First-principles data

Calculations on Tl2In2IClBr2 (#99) with MACE-MPA-0 (machine-learned potential) yield an enthalpy of mixing ΔH_mix from the P4mm end members TlInClBr and TlInIBr of 9.269 meV/atom.